Simulation summary

Al2CS (No. 122) was studied in r2SCAN meta-GGA, where its shear modulus (Hill average) equals 75.23 GPa, its Young's modulus (Hill average) equals 187.2 GPa, its elastic constant C11 equals 187.4 GPa, its elastic constant C12 equals 85.66 GPa and its elastic constant C13 equals 91.52 GPa.
GeSi4C5 (No. 119) was studied in PET-MAD-S 1.6+D3(BJ) (machine-learned potential), where its shear modulus (Hill average) equals 172.9 GPa, its Young's modulus (Hill average) equals 405.2 GPa, its elastic constant C11 equals 472.6 GPa, its elastic constant C12 equals 17.51 GPa, its elastic constant C13 equals 128.8 GPa and its elastic constant C33 equals 355.0 GPa.
Ba4N2BrI (No. 166) was studied in PET-MAD-S 1.6 (machine-learned potential), where its shear modulus (Hill average) equals 19.43 GPa, its Young's modulus (Hill average) equals 49.92 GPa, its elastic constant C11 equals 61.00 GPa, its elastic constant C12 equals 25.94 GPa, its elastic constant C13 equals 25.38 GPa and its elastic constant C33 equals 72.71 GPa.
TiPtGe (No. 194) was studied in PET-OMAD-S (machine-learned potential), where its shear modulus (Hill average) equals 59.36 GPa, its Young's modulus (Hill average) equals 159.9 GPa, its elastic constant C11 equals 298.2 GPa, its elastic constant C12 equals 182.2 GPa, its elastic constant C13 equals 106.7 GPa and its elastic constant C33 equals 222.1 GPa.
Within PET-OMat-S (machine-learned potential), In3Al2N3P2 (No. 160) is found to have a shear modulus (Hill average) of 36.22 GPa, a Young's modulus (Hill average) of 96.32 GPa, an elastic constant C11 of 139.9 GPa, an elastic constant C12 of 66.70 GPa, an elastic constant C13 of 59.09 GPa and an elastic constant C33 of 207.9 GPa.
Within SevenNet-l3i5 (machine-learned potential), WNb2Rh3 (P4/mmm) is found to have a shear modulus (Hill average) of 50.53 GPa, a Young's modulus (Hill average) of 141.8 GPa, an elastic constant C11 of 321.1 GPa, an elastic constant C12 of 177.5 GPa, an elastic constant C13 of 216.5 GPa and an elastic constant C33 of 337.4 GPa.
TaRuPt4 (No. 216) was studied in MACE-MPA-0 (machine-learned potential), where its shear modulus (Hill average) equals 93.56 GPa, its Young's modulus (Hill average) equals 249.9 GPa, its elastic constant C11 equals 373.2 GPa, its elastic constant C12 equals 193.4 GPa, its elastic constant C44 equals 96.09 GPa and its Poisson's ratio (Hill average) equals 0.336.
Within PET-MAD-S 1.6 (machine-learned potential), Fr2PI3Br2 (Cm) is found to have a shear modulus (Hill average) of 6.07 GPa, a Young's modulus (Hill average) of 15.49 GPa, a highest zone-centre vibration of the computed cell of 347.7 cm⁻¹, an energy of mixing from Fr2PBr5 and Fr2PI5 in the I4mm structure of 3.091 meV/atom, a Poisson's ratio (Hill average) of 0.276 and a longitudinal speed of sound in a polycrystal of 2.040 km/s.
Within PET-OMAD-S (machine-learned potential), CsTlY2Se4 (No. 187) is found to have a shear modulus (Hill average) of 21.83 GPa, a Young's modulus (Hill average) of 55.39 GPa, an elastic constant C11 of 65.51 GPa, an elastic constant C12 of 24.67 GPa, an elastic constant C13 of 26.35 GPa and an elastic constant C33 of 73.75 GPa.
Within DFT (PBEsol), InAlB2P4 (Pmm2) is found to have a shear modulus (Hill average) of 64.92 GPa, a Young's modulus (Hill average) of 162.3 GPa, a Poisson's ratio (Hill average) of 0.250, a Vickers hardness (empirical estimate) of 9.803 GPa and a longitudinal speed of sound in a polycrystal of 7.360 km/s.
Within r2SCAN meta-GGA, Sc3GaN4 (Pmmm) is found to have a shear modulus (Hill average) of 145.3 GPa, a Young's modulus (Hill average) of 355.6 GPa, a Poisson's ratio (Hill average) of 0.224, a longitudinal speed of sound in a polycrystal of 9.116 km/s and a transverse speed of sound in a polycrystal of 5.439 km/s.
Within DFT (PBEsol), Hg5S2Se3 (No. 119) is found to have a shear modulus (Hill average) of 14.52 GPa, a Young's modulus (Hill average) of 40.03 GPa, an elastic constant C11 of 80.90 GPa, an elastic constant C12 of 34.38 GPa, an elastic constant C13 of 49.45 GPa and an elastic constant C33 of 64.47 GPa.
Within DFT (PBEsol), Cd2SnO4 (C2/m) (remark: doubtful: two programs disagree under PBEsol) is found to have a shear modulus (Hill average) of 31.85 GPa, a Young's modulus (Hill average) of 84.53 GPa, a Poisson's ratio (Hill average) of 0.327, a longitudinal speed of sound in a polycrystal of 4.141 km/s, a transverse speed of sound in a polycrystal of 2.099 km/s and an elastic Debye temperature of 295.1 K.
Rb2PdCl3Br (Amm2) was studied in DFT (PBEsol), where its shear modulus (Hill average) equals 7.26 GPa, its Young's modulus (Hill average) equals 18.14 GPa, its highest zone-centre vibration of the computed cell equals 329.4 cm⁻¹, its Poisson's ratio (Hill average) equals 0.250, its longitudinal speed of sound in a polycrystal equals 2.545 km/s and its transverse speed of sound in a polycrystal equals 1.470 km/s.
Rb4MgP2 (No. 166) was studied in SevenNet-0 (machine-learned potential), where its shear modulus (Hill average) equals 5.17 GPa, its Young's modulus (Hill average) equals 13.71 GPa, its elastic constant C11 equals 20.79 GPa, its elastic constant C12 equals 9.01 GPa, its elastic constant C13 equals 8.10 GPa and its elastic constant C33 equals 25.84 GPa.
Within SevenNet-l3i5 (machine-learned potential), Ta2V3C2N3 (P3m1) is found to have a shear modulus (Hill average) of 118.8 GPa, a Young's modulus (Hill average) of 320.6 GPa, an elastic constant C11 of 497.5 GPa, an elastic constant C12 of 297.4 GPa, an elastic constant C13 of 217.2 GPa and an elastic constant C33 of 757.8 GPa.
PdPt5Cu2 (No. 139) was studied in EAM (force field), where its shear modulus (Hill average) equals 64.35 GPa, its Young's modulus (Hill average) equals 176.9 GPa, its highest zone-centre vibration of the computed cell equals 220.0 cm⁻¹, its energy of mixing from Pt3Cu and Pd3Cu in the P4/mmm structure equals 6.831 meV/atom, its Poisson's ratio (Hill average) equals 0.375 and its longitudinal speed of sound in a polycrystal equals 4.213 km/s.
TiNb2Si2 (No. 127) was studied in PET-MAD-S 1.6 (machine-learned potential), where its shear modulus (Hill average) equals 111.6 GPa, its Young's modulus (Hill average) equals 271.4 GPa, its elastic constant C11 equals 305.9 GPa, its elastic constant C12 equals 86.44 GPa, its elastic constant C13 equals 90.19 GPa and its elastic constant C33 equals 288.5 GPa.
CaAuCu (No. 44) was studied in PET-OMAD-S (machine-learned potential), where its shear modulus (Hill average) equals 25.30 GPa, its Young's modulus (Hill average) equals 68.05 GPa, its Poisson's ratio (Hill average) equals 0.345, its longitudinal speed of sound in a polycrystal equals 3.550 km/s, its transverse speed of sound in a polycrystal equals 1.726 km/s and its elastic Debye temperature equals 214.2 K.
SnZrSi2O7 (C2) was studied in DFT (PBEsol), where its shear modulus (Hill average) equals 58.91 GPa, its Young's modulus (Hill average) equals 151.8 GPa, its Poisson's ratio (Hill average) equals 0.288, its longitudinal speed of sound in a polycrystal equals 6.652 km/s and its transverse speed of sound in a polycrystal equals 3.630 km/s.
Within PET-OMat-S (machine-learned potential), Mg2CoZn2Hg (No. 12) is found to have a shear modulus (Hill average) of 37.56 GPa, a Young's modulus (Hill average) of 96.76 GPa, a Poisson's ratio (Hill average) of 0.288, a longitudinal speed of sound in a polycrystal of 4.188 km/s, a transverse speed of sound in a polycrystal of 2.285 km/s and an elastic Debye temperature of 295.8 K.
Ag2CaSnSe4 (No. 121) was studied in SevenNet-l3i5 (machine-learned potential), where its shear modulus (Hill average) equals 6.03 GPa, its Young's modulus (Hill average) equals 17.12 GPa, its elastic constant C11 equals 48.75 GPa, its elastic constant C12 equals 42.38 GPa, its elastic constant C13 equals 34.05 GPa and its elastic constant C33 equals 31.83 GPa.
Within GFN1-xTB (tight binding), Al5P4As (No. 119) is found to have a shear modulus (Hill average) of 36.15 GPa, a Young's modulus (Hill average) of 92.35 GPa, an elastic constant C11 of 125.2 GPa, an elastic constant C12 of 28.80 GPa, an elastic constant C13 of 53.38 GPa and an elastic constant C33 of 100.7 GPa.
ScNi2P2 (No. 139) was studied in PET-OMat-S (machine-learned potential), where its shear modulus (Hill average) equals 66.65 GPa, its Young's modulus (Hill average) equals 175.2 GPa, its elastic constant C11 equals 252.6 GPa, its elastic constant C12 equals 71.65 GPa, its elastic constant C13 equals 128.4 GPa and its elastic constant C33 equals 270.5 GPa.
Within MACE-MPA-0 (machine-learned potential), NaRbO2 (No. 44) is found to have a shear modulus (Hill average) of 6.00 GPa, a Young's modulus (Hill average) of 16.62 GPa, a Poisson's ratio (Hill average) of 0.386, a longitudinal speed of sound in a polycrystal of 3.364 km/s, a transverse speed of sound in a polycrystal of 1.452 km/s and an elastic Debye temperature of 178.5 K.
Within PET-OMAD-S (machine-learned potential), rock-salt YSb (Fm-3m) is found to have a shear modulus (Hill average) of 35.49 GPa, a Young's modulus (Hill average) of 90.38 GPa, an elastic constant C11 of 159.7 GPa, an elastic constant C12 of 19.79 GPa, an elastic constant C44 of 21.71 GPa and a Poisson's ratio (Hill average) of 0.273.
Cs2KRbO4Cl2 (No. 8) was studied in MACE-MPA-0 (machine-learned potential), where its shear modulus (Hill average) equals 6.21 GPa, its Young's modulus (Hill average) equals 16.39 GPa, its highest zone-centre vibration of the computed cell equals 1130 cm⁻¹, its energy of mixing from CsRbO2Cl and CsKO2Cl in the Cm structure equals -0.505 meV/atom, its Poisson's ratio (Hill average) equals 0.320 and its longitudinal speed of sound in a polycrystal equals 2.849 km/s.
TiIrCuGa (No. 216) was studied in MACE-MPA-0 (machine-learned potential), where its shear modulus (Hill average) equals 25.88 GPa, its Young's modulus (Hill average) equals 74.12 GPa, its elastic constant C11 equals 183.6 GPa, its elastic constant C12 equals 180.7 GPa, its elastic constant C44 equals 79.26 GPa and its Poisson's ratio (Hill average) equals 0.432.
La2Ni4AsPN2 (No. 38) was studied in SevenNet-l3i5 (machine-learned potential), where its shear modulus (Hill average) equals 52.97 GPa, its Young's modulus (Hill average) equals 141.9 GPa, its highest zone-centre vibration of the computed cell equals 453.2 cm⁻¹, its energy of mixing from LaNi2AsN and LaNi2PN in the Cmcm structure equals -7.404 meV/atom, its Poisson's ratio (Hill average) equals 0.340 and its longitudinal speed of sound in a polycrystal equals 5.381 km/s.
Within PET-MAD-S 1.6 (machine-learned potential), BeZnSnSiP4 (I-4) is found to have a shear modulus (Hill average) of 50.56 GPa, a Young's modulus (Hill average) of 124.9 GPa, an elastic constant C11 of 123.9 GPa, an elastic constant C12 of 53.60 GPa, an elastic constant C13 of 55.93 GPa and an elastic constant C33 of 128.7 GPa.
Within SevenNet-0 (machine-learned potential), CaB2O4 (Cccm) is found to have a shear modulus (Hill average) of 61.19 GPa, a Young's modulus (Hill average) of 153.1 GPa, a Poisson's ratio (Hill average) of 0.251, a longitudinal speed of sound in a polycrystal of 7.873 km/s, a transverse speed of sound in a polycrystal of 4.542 km/s and an elastic Debye temperature of 695.7 K.
sylvanite (AuAgTe4) was studied in r2SCAN meta-GGA, where its shear modulus (Hill average) equals 18.21 GPa, its Young's modulus (Hill average) equals 45.73 GPa, its Poisson's ratio (Hill average) equals 0.255, its longitudinal speed of sound in a polycrystal equals 2.687 km/s, its transverse speed of sound in a polycrystal equals 1.540 km/s and its elastic Debye temperature equals 165.1 K.